compound & space group & system & functional & remark & theoretical VBM–CBM gap [eV] \\
\hline
Al$_{8}$IrNi$_{2}$PtRu$_{4}$ & No. 42 & - & DFT-PBEsol & - & 0.00 \\
O$_{7}$Sc$_{2}$Sr$_{3}$ & No. 139 & - & SCAN+rVV10 & - & 0.00 \\
La2YO2 & I4/mmm & +3.6% uniaxial strain along [100] & MS-PBEl & - & 0.00 \\
Ca$_{6}$In$_{2}$O & No. 225 & -1% (110) biaxial strain & HSE03 & - & 0.00 \\
Ge$_{4}$Ir$_{7}$Ni & No. 12 & - & optPBE-vdW & - & 0.00 \\
Ba6Ni5O15 & R32 & - & HSEsol & - & 2.29 \\
lithium niobate-type GeO$_{3}$Zn & - & - & hybrid DFT (HSE06) & - & 3.63 \\
Nb$_{7}$Ru & No. 229 & - & hybrid DFT (HSE06) & - & 0.00 \\
GaBP2 & Aem2 & - & DFT (LDA) & doubtful: the gap is so narrow that the bands may be crossed or inverted & 0.03 \\
As$_{2}$Cr & No. 194 & - & MS2 & - & 0.00 \\
Cu2ZrSe2Te & Imm2 & - & HSEsol & - & 1.11 \\
monoclinic AlNbO$_{4}$ & - & ε_[010] = -0.75%, uniaxial & WC & - & 3.60 \\
Mg$_{6}$SSe$_{4}$Te & No. 12 & - & hybrid DFT (HSE06) & - & 2.24 \\
BaSeCl & Immm & - & hybrid DFT (HSE06) & - & 2.31 \\
Cu$_{2}$NiO$_{2}$ & No. 15 & UUDD spin arrangement & DFT-PBEsol & - & 0.00 \\
As$_{2}$O$_{6}$Ra & No. 162 & - & M05 & - & 6.20 \\